r2SCAN with independent particles and HSE06's gap, where absorption reaches 1 per μm run on RhAgS2 (space group P2_1/m), gap: HSE06, wavelength: 589, thickness: 500 (remark: by direct transitions alone, 0.31 eV above the indirect gap) finished: photon energy at which absorption reaches 1 per μm = 1.96 eV
r2SCAN with independent particles and G0W0's gap, where absorption reaches 1 per μm run on LiRb2SbCl6 (space group Fm-3m), gap: G0W0, wavelength: 589, thickness: 500 (remark: by direct transitions alone, 0.39 eV above the indirect gap) finished: photon energy at which absorption reaches 1 per μm = 5.44 eV